First-principles data

| Compound | Case | Method | Remark | Equilibrium defect charge at EF − EV = 0, referenced to the 4H-SiC valence band [e] | Stable charge state for EF at the 4H-SiC conduction band minimum [e] |
|---|---|---|---|---|---|
| a regular C-C bond with added 2 H near the interface of SiO2 on the polar faces of 4H-SiC (model 4) | 1.1 Å into the 4H-SiC from interface 1, the Si face, (0001), of 4H-SiC against SiO2 | HSE | one site in one model; shallow levels aren't counted; the defect moves or rebonds away from this site | 2 | 0.00 |